Sr$_{2}$NBr [R$\bar{3}$m] by r²SCAN → modulus of rigidity (G) 31 GPa, modulus of elasticity 77 GPa
CaMnTi$_{8}$(PO$_{4}$)$_{12}$ [R$\bar{3}$] by r2SCAN+U → modulus of rigidity (G) 55 GPa, modulus of elasticity 136 GPa
KAg2FeV2O8 [P-3] by r2SCAN+U → modulus of rigidity (G) 31 GPa, modulus of elasticity 84 GPa
LiCl·H$_{2}$O [Cmcm] by r2SCAN+rVV10 → modulus of rigidity (G) 18 GPa, modulus of elasticity 45 GPa
YZnSn$_{2}$ [P4/nmm] by r²SCAN → modulus of rigidity (G) 36 GPa, modulus of elasticity 91 GPa
Cs2Ta3Br9 [C2/m] by r²SCAN → modulus of rigidity (G) 3 GPa, modulus of elasticity 7 GPa
Mg$_{2}$Al$_{2}$Se$_{3}$S$_{2}$ [P$\bar{3}$m1] by r²SCAN → modulus of rigidity (G) 18 GPa, modulus of elasticity 45 GPa
Mn$_{4}$As$_{3}$ [C2/m] by r²SCAN → modulus of rigidity (G) 38 GPa, modulus of elasticity 95 GPa
orthorhombic La$_{2}$CoO$_{4}$ by r2SCAN+U → modulus of rigidity (G) 62 GPa, modulus of elasticity 162 GPa
Li4SnSe4 [Pnma] by r2SCAN+rVV10 → modulus of rigidity (G) 13 GPa, modulus of elasticity 34 GPa
Mg(OH)F [Pnma] by r²SCAN → modulus of rigidity (G) 50 GPa, modulus of elasticity 122 GPa
YSb$_{3}$S$_{6}$ [P2$_{1}$/m] by r2SCAN+rVV10 → modulus of rigidity (G) 20 GPa, modulus of elasticity 51 GPa
Fe$_{2}$Si$_{3}$ [P$\bar{3}$m1] by r²SCAN → modulus of rigidity (G) 118 GPa, modulus of elasticity 302 GPa
AgGa(SeO$_{4}$)$_{2}$ [R$\bar{3}$] by r2SCAN+rVV10 → modulus of rigidity (G) 31 GPa, modulus of elasticity 79 GPa
Bi$_{6}$Zn$_{2}$Ru$_{8}$O$_{27}$ [C2] by r²SCAN → modulus of rigidity (G) 75 GPa, modulus of elasticity 190 GPa
YNb$_{2}$Fe$_{9}$ [R$\bar{3}$m] by r²SCAN → modulus of rigidity (G) 88 GPa, modulus of elasticity 221 GPa